Computed values

LAK gives a 2D sheet of Sn3Se5S (biaxially strained in plane by +1%) (remark: doubtful) an ionisation energy of 6.65 eV.
HSE06 predicts that a sheet of HfTiS2Se2 (+1% uniaxial strain along a shortest lattice vector) has an ionisation energy of 6.05 eV.
HSEsol predicts that a sheet of HgZnBr4 (on the lattice of CdZnBr4) has an ionisation energy of 7.49 eV.
PBE+D3 gives a 2D sheet of Cd2ZnCl6 an ionisation energy of 7.95 eV.
r2SCAN gives a 2D sheet of ordered Sn0.5Si0.5S0.5Se1.5 (biaxially strained in plane by +2.4%) (remark: doubtful) an ionisation energy of 6.10 eV.
LDA gives a 2D sheet of molybdenum(IV) sulfide (MoS2) (+1.6% in-plane uniaxial strain perpendicular to the shortest lattice vector, other dimensions fixed) an ionisation energy of 5.98 eV.
WC gives a 2D sheet of CdGeCl6 an ionisation energy of 7.66 eV.
PBEsol predicts that a 2D sheet of ZrPtS2Se2 (uniaxially strained by +4.5% along a shortest lattice vector, transverse dimensions unchanged) (remark: doubtful) has an ionisation energy of 5.92 eV.
r2SCAN+D3(BJ) gives a 2D sheet of Mg2SnSe6O (remark: doubtful) an ionisation energy of 6.36 eV.
rev-vdW-DF2 gives a sheet of SnBi2Te4 an ionisation energy of 5.18 eV.
LDA predicts that a 2D sheet of GeSb2Se4 (biaxially strained in plane by -1.5%) (remark: doubtful) has an ionisation energy of 5.63 eV.
HSE06@PBE predicts that a sheet of As4Se3S3 (remark: doubtful) has an ionisation energy of 5.80 eV.
PBE gives a 2D sheet of AsSbSTe2 (remark: doubtful) an ionisation energy of 5.86 eV.
r2SCAN gives a 2D sheet of CrAsS4 (biaxially strained in plane by +2.25%) (remark: not the ground state) an ionisation energy of 6.41 eV.
PBE+D3(BJ) predicts that a 2D sheet of Ge2SiP3 (biaxially strained in plane by +3%) has an ionisation energy of 5.63 eV.
PBEsol gives a 2D sheet of Bi2Te2S (biaxially strained in plane by +2%) an ionisation energy of 5.52 eV.
PBE gives a 2D sheet of ordered WTe0.5Se1.5 (remark: doubtful) an ionisation energy of 5.17 eV.
WC predicts that a sheet of Ge2In2S5 has an ionisation energy of 5.92 eV.
SCAN predicts that a 2D sheet of WSSe (biaxially strained in plane by +1.5%) (remark: doubtful) has an ionisation energy of 6.00 eV.
r2SCAN gives a 2D sheet of YGe2SbS5 (remark: doubtful) an ionisation energy of 5.64 eV.
PBE+SOC gives a 2D sheet of thallous oxide (Tl2O) (biaxially strained in plane by +1.5%) an ionisation energy of 4.54 eV.
LDA gives a sheet of Bi2InSbS6 (remark: doubtful) an ionisation energy of 6.36 eV.
r2SCAN predicts that a sheet of GeTe (-1% biaxial strain in its plane) has an ionisation energy of 4.17 eV.
PBE0@PBE gives a 2D sheet of ordered CdS0.5Se0.5 (remark: doubtful) an ionisation energy of 5.77 eV.